According to RPBE-D3//r2SCAN+rVV10, RuCpEt(CO)2 adsorbed on hydroxylated α-Al2O3(0001), with 15.3 bridging OH per nm² (adsorbed as the whole molecule, 0.73 per square nanometre) (remark: not checked against measurements) has an adsorption energy (negative if bound) of -0.85 eV.

According to RPBE-D3//r2SCAN+rVV10, TaCl<sub>5</sub> on the Si(100)-(2×1):Cl surface, one Cl on every dimer atom (adsorbed as the whole molecule, 0.85 per square nanometre) (remark: not checked against measurements) has an adsorption energy (negative if bound) of -0.27 eV.

At the HSE06-D3//r2SCAN+rVV10 level, BuNH2 adsorbed on hydroxylated monoclinic HfO2(-111), with 2.3 terminal OH and 2.3 bridging OH per nm² (coverage 0.76 per nm², intact) (remark: not checked against measurements) shows an adsorption energy (negative if bound) of -1.78 eV.

At the RPBE-D3//r2SCAN+rVV10 level, SiH3(NEt2) adsorbed on amorphous SiO2 with 4.1 OH per nm² (coverage 0.69 per nm², intact) (remark: the same calculation in r2SCAN+rVV10 missed its lab check; one small patch, and a learned potential made the glass; the surface is metastable, as it has a lower form) shows an adsorption energy (negative if bound) of -0.94 eV.

According to rev-vdW-DF2, Ru(MeCp)2 adsorbed on Ru(0001) (remark: this method missed its lab check) has an adsorption energy E<sub>ads</sub> (negative = bound) of -1.30 eV and an E<sub>f</sub> [reference phases: Ru(s), CH<sub>4</sub>(g), H<sub>2</sub>(g)] of 11.58 eV.

According to RPBE-D3//r2SCAN+rVV10, SiH3(NMe2) adsorbed on hydroxylated bixbyite Y2O3(111), with 3.1 bridging OH per nm² (adsorbed as the whole molecule, 0.52 per square nanometre) (remark: not checked against measurements) has an adsorption energy (negative if bound) of -1.08 eV.

According to ωB97M-V//r2SCAN+rVV10, AlMe3 adsorbed on GaN(10-10), with one F on each top Ga and one H on each top N (adsorbed as the whole molecule, 1.01 per square nanometre) (remark: not checked against measurements; counts from the monomer, though the vapour can be largely dimers; at best metastable, as a reacted form is lower in r2SCAN+rVV10) has an adsorption energy (negative if bound) of -1.14 eV.

According to optB88-vdW//rev-vdW-DF2, CH<sub>4</sub>(ads) on Mo(111) (remark: the same calculation in rev-vdW-DF2 missed its lab check) has an adsorption energy E<sub>ads</sub> (negative = bound) of -0.20 eV.

According to rev-vdW-DF2, MoOCl<sub>2</sub>* on the Si-terminated hexagonal MoSi<sub>2</sub>(10-11) surface (remark: this method missed its lab check) has an adsorption energy E<sub>ads</sub> (negative = bound) of -4.34 eV and an E<sub>form</sub> using solid Mo and HCl, H<sub>2</sub>O and H<sub>2</sub> gases as references of -3.26 eV.

At the RPBE//rev-vdW-DF2 level, adsorbed CH<sub>3</sub>CHCH<sub>2</sub> on Al/Co-terminated CoAl(110) (remark: the same calculation in rev-vdW-DF2 missed its lab check) shows an adsorption energy E<sub>ads</sub> (negative = bound) of -0.44 eV and a formation energy relative to CH<sub>4</sub>(g) and H<sub>2</sub>(g) of 2.60 eV.

At the rev-vdW-DF2 level, N(CH3)3 adsorbed on Al/Rh-terminated RhAl(110) (remark: this method missed its lab check) shows an adsorption energy E<sub>ads</sub> (negative = bound) of -1.03 eV and a formation energy referenced to gas-phase CH<sub>4</sub>, NH<sub>3</sub> and H<sub>2</sub> of 1.60 eV.

According to optB88-vdW//rev-vdW-DF2, N2 adsorbed on Si-terminated IrSi(011) (axes b < a < c) (remark: the same calculation in rev-vdW-DF2 missed its lab check) has an adsorption energy E<sub>ads</sub> (negative = bound) of -0.15 eV and a formation energy relative to NH<sub>3</sub>(g) and H<sub>2</sub>(g) of 1.40 eV.

At the rev-vdW-DF2//r2SCAN+rVV10 level, AlMe2Cl adsorbed on hydroxylated monoclinic ZrO2(-111), with 2.3 terminal OH, 2.3 bridging OH and 2.3 H2O per nm² (adsorbed as the whole molecule, 0.75 per square nanometre) (remark: not checked against measurements; counts from the monomer, though the vapour can be largely dimers; a bond of the surface opens) shows an adsorption energy (negative if bound) of -1.94 eV.

According to optB88-vdW//rev-vdW-DF2, BCl3 adsorbed on Co(0001) (remark: the same calculation in rev-vdW-DF2 missed its lab check) has an adsorption energy E<sub>ads</sub> (negative = bound) of -1.23 eV and a formation energy referenced to gas-phase HCl, BH<sub>3</sub> and H<sub>2</sub> of -3.65 eV.

According to RPBE-D3//r2SCAN+rVV10, EtNH2 adsorbed on Si0.5Ge0.5(100)-(2×1), with one H on each dimer atom (coverage 0.82 per nm², intact) (remark: not checked against measurements; one random arrangement of the alloy) has an adsorption energy (negative if bound) of -0.30 eV.

At the rev-vdW-DF2 level, SiMe2(NMe2)2 adsorbed on TiN(111), with a full layer of O in the places of the next N (adsorbed as the whole molecule, 1.08 per square nanometre) (remark: not checked against measurements; an idealized termination; a bond of the surface opens) shows an adsorption energy (negative if bound) of -1.33 eV.

According to HSE06-D3//r2SCAN+rVV10, Sn(NMe2)4 adsorbed on AlN(0001), with NH2 on three in four of the top Al atoms and NH3 on the rest (adsorbed as the whole molecule, 1.00 per square nanometre) (remark: not checked against measurements; the slab has an unscreened polarization field) has an adsorption energy (negative if bound) of -0.75 eV.

According to RPBE-D3//r2SCAN+rVV10, graphene-adsorbed TaCl<sub>5</sub> (free-standing sheet, no substrate) (adsorbed as the whole molecule, 0.77 per square nanometre) (remark: not checked against measurements) has an adsorption energy (negative if bound) of -0.46 eV.

According to optB88-vdW//rev-vdW-DF2, N(CH<sub>3</sub>)<sub>3</sub>* on the Ni-terminated δ-Ni<sub>2</sub>Si(100) surface (axes b < a < c) (remark: the same calculation in rev-vdW-DF2 missed its lab check) has an adsorption energy E<sub>ads</sub> (negative = bound) of -1.57 eV and a formation energy referenced to gas-phase CH<sub>4</sub>, NH<sub>3</sub> and H<sub>2</sub> of 1.04 eV.

At the RPBE-D3//r2SCAN+rVV10 level, W(CO)6 adsorbed on bare β-Ga2O3(010) (coverage 0.73 per nm², intact) (remark: not checked against measurements; the surface is metastable, as it has a lower form) shows an adsorption energy (negative if bound) of -0.71 eV.

According to rev-vdW-DF2, AlH(CH<sub>3</sub>)<sub>2</sub> on the Al-terminated (100) surface of RuAl precovered with 22.3 Ru/nm² (periodic surface cell of 1.07 square nanometres) (remark: this method missed its lab check on clean surfaces; a bond is so stretched that an adsorbate may be little more than its pieces; the program warned about an electronic state; an adsorbed state may be short-lived; it may split as it lands; the layer is metastable) has an adsorption energy E<sub>ads</sub> (negative = bound) of -4.26 eV and a shift in adsorption energy vs. the clean surface (positive if weaker) of -2.26 eV.

According to r2SCAN+rVV10, NH<sub>3</sub> adsorbed on the clean Al(111) surface (adsorbed as the whole molecule, 0.91 per square nanometre) (remark: this method missed its lab check) has an adsorption energy (negative if bound) of -0.78 eV.

At the rev-vdW-DF2 level, adsorbed SiH<sub>3</sub>CH<sub>3</sub> on Ni/Si-terminated NiSi(111) (remark: this method missed its lab check) shows an adsorption energy E<sub>ads</sub> (negative = bound) of -0.38 eV and a formation energy referenced to gas-phase CH<sub>4</sub>, SiH<sub>4</sub> and H<sub>2</sub> of -0.13 eV.

At the r2SCAN+rVV10 level, C2H5SH* on an otherwise adsorbate-free W(110) facet (adsorbed as the whole molecule, 0.88 per square nanometre) (remark: this method missed its lab check; at best metastable, as a reacted form is lower in r2SCAN+rVV10) shows an adsorption energy (negative if bound) of -2.02 eV.

According to RPBE//rev-vdW-DF2, TiCpCl3 adsorbed on Si-terminated C54-TiSi2(111) precovered with 8.8 Cl per nm² (periodic surface cell of 1.36 square nanometres) (remark: the same calculation in rev-vdW-DF2 missed its lab check on clean surfaces; the surface itself rearranges; the layer rearranges into a lower form than its reference; the search may have missed a lower arrangement of the layer; may include a further rebuilding of the surface) has an adsorption energy E<sub>ads</sub> (negative = bound) of 0.32 eV and a shift in adsorption energy vs. the clean surface (positive if weaker) of -0.04 eV.

At the HSE06-D3//r2SCAN+rVV10 level, HfCp(NMe2)3 adsorbed on amorphous InGaZnO4 with 6.9 OH per nm² (coverage 0.86 per nm², intact) (remark: not checked against measurements; one small patch, and a learned potential made the glass; the surface is metastable, as it has a lower form) shows an adsorption energy (negative if bound) of -2.47 eV.

At the ωB97M-V//r2SCAN+rVV10 level, SiF<sub>4</sub> on the chlorinated rutile TiO<sub>2</sub>(110) surface carrying 2.6 terminal and 2.6 bridging Cl atoms per nm² (adsorbed as the whole molecule, 0.87 per square nanometre) (remark: not checked against measurements; depends on the slab's thickness; at best metastable, as a reacted form is lower in r2SCAN+rVV10) shows an adsorption energy (negative if bound) of -0.77 eV.

According to vdW-DF2, TiCl<sub>4</sub> adsorbed on the clean Ir(111) surface (adsorbed as the whole molecule, 0.98 per square nanometre) (remark: the same calculation in r2SCAN+rVV10 missed its lab check) has an adsorption energy (negative if bound) of -0.96 eV.

According to r2SCAN+rVV10, SF<sub>6</sub> on hydroxylated wz-ZnO(10-10) (3.0 terminal OH, 3.0 bridging OH, 3.0 H<sub>2</sub>O per nm²) (adsorbed as the whole molecule, 0.75 per square nanometre) (remark: not checked against measurements) has an adsorption energy (negative if bound) of -0.34 eV.

According to ωB97M-V//r2SCAN+rVV10, AlEt3 adsorbed on β-Si3N4(0001) with 6.0 OH and 6.0 NH per nm² (coverage 0.67 per nm², intact) (remark: not checked against measurements; counts from the monomer, though the vapour can be largely dimers; the surface is metastable, as it has a lower form) has an adsorption energy (negative if bound) of -1.32 eV.

According to RPBE//rev-vdW-DF2, NHNH adsorbed on Rh(211) (remark: the same calculation in rev-vdW-DF2 missed its lab check) has an adsorption energy E<sub>ads</sub> (negative = bound) of -1.52 eV and a formation energy relative to NH<sub>3</sub>(g) and H<sub>2</sub>(g) of 1.73 eV.

According to rev-vdW-DF2//r2SCAN+rVV10, C<sub>2</sub>H<sub>6</sub> on 4H-polytype SiC(0001) whose top Si atoms each carry one H (adsorbed as the whole molecule, 1.02 per square nanometre) (remark: not checked against measurements) has an adsorption energy (negative if bound) of -0.15 eV.